{"formula": "CuMnNiF6", "sg": "P4_2nm", "xc": "PBE+U", "maximum site-projected spin moment [μ_B]": 4.600}
{"formula": "GdOs4B4", "sg": "P4_2/n", "xc": "PBE+U", "maximum site-projected spin moment [μ_B]": 6.880}
{"formula": "KFeTe2", "sg": "C2/c", "case": "biaxial ε_∥ = +1.5%, (010) plane", "xc": "PBE+U", "maximum site-projected spin moment [μ_B]": 3.518}
{"formula": "Ti4Ru5Ni", "sg": "P4/mmm", "xc": "DFT-PBEsol", "remark": "doubtful", "maximum site-projected spin moment [μ_B]": 0.602}
{"formula": "ScFeF5", "sg": "Cmcm", "xc": "DFT (r2SCAN)", "maximum site-projected spin moment [μ_B]": 3.720}
{"formula": "MnS", "sg": "P63/mmc", "xc": "DFT-PBEsol", "maximum site-projected spin moment [μ_B]": 2.838, "measured": "MnS (α, Fm-3m): ordered moment 5 μB (for Mn, low temperature, neutron diffraction)"}
{"formula": "HfZrMo2O8", "sg": "C222", "xc": "HSEsol", "maximum site-projected spin moment [μ_B]": 1.146}
{"formula": "Li6NiCl8", "sg": "Fm-3m", "xc": "DFT-PBE", "maximum site-projected spin moment [μ_B]": 1.471}
{"formula": "stannite Cu2CoSiS4", "case": "biaxial ε_∥ = -0.8%, (001) plane", "xc": "DFT (r2SCAN)", "maximum site-projected spin moment [μ_B]": 2.336, "E_strain [meV/atom]": 0.908, "avg. in-plane stress (+ = tension) [GPa]": -0.937}
{"formula": "K3Mn2NiF9", "sg": "P63/mmc", "xc": "DFT (r2SCAN)", "maximum site-projected spin moment [μ_B]": 4.570}
{"formula": "Li2MnP2O8", "sg": "C2/c", "xc": "PBE+U", "maximum site-projected spin moment [μ_B]": 3.180}
{"formula": "vanadium(IV) telluride", "case": "nanosheet", "xc": "DFT-PBE", "maximum site-projected spin moment [μ_B]": 1.049}
{"formula": "LuFe4C4", "sg": "P4_2/n", "xc": "DFT-PBE", "maximum site-projected spin moment [μ_B]": 0.000}
{"formula": "Na4FeNi3O8", "sg": "C2/m", "xc": "DFT (r2SCAN)", "maximum site-projected spin moment [μ_B]": 3.650}
{"formula": "Ba4FeNiO8", "sg": "Pc", "case": "biaxial ε_∥ = +1.5%, (001) plane", "xc": "DFT-PBE", "maximum site-projected spin moment [μ_B]": 2.578, "E_strain [meV/atom]": 1.011, "avg. in-plane stress (+ = tension) [GPa]": 0.999}
{"formula": "Ag2Co2TeO6", "sg": "C2/m", "xc": "DFT (r2SCAN)", "maximum site-projected spin moment [μ_B]": 2.680}
{"formula": "RbNiI3", "sg": "P6_3/mmc", "xc": "revPBE", "maximum site-projected spin moment [μ_B]": 1.312}
{"formula": "MnAg2Sn2", "sg": "Imma", "xc": "DFT-PBE", "maximum site-projected spin moment [μ_B]": 3.230}
{"formula": "Fe2BiAsO6", "sg": "R3", "case": "ferromagnetically ordered", "xc": "PBE+U", "maximum site-projected spin moment [μ_B]": 4.230}
{"formula": "cubic LaCoO3", "sg": "Pm-3m", "xc": "DFT-PBEsol", "remark": "doubtful", "maximum site-projected spin moment [μ_B]": 1.385}
{"formula": "CoZnO2", "sg": "P3m1", "xc": "TPSS", "remark": "not the ground state", "maximum site-projected spin moment [μ_B]": 2.539}
{"formula": "Be6Mn2FeNi20", "sg": "Fm-3m", "xc": "DFT-PBE", "maximum site-projected spin moment [μ_B]": 3.400}
{"formula": "NiClI", "sg": "R3m", "case": "external pressure of 1 GPa", "xc": "DFT (r2SCAN)", "maximum site-projected spin moment [μ_B]": 1.482}
{"formula": "Cd3MnTe4", "sg": "Pmm2", "xc": "DFT-PBE", "maximum site-projected spin moment [μ_B]": 4.095}